| compound | symmetry | theory | CO adsorption energy (HSE06+D4) [eV] |
|---|---|---|---|
| NaIr₂Si₂(001) slab | I4/mmm | the study of adsorption in HSE06+D4 (starting from r2SCAN's structures) | -0.37 |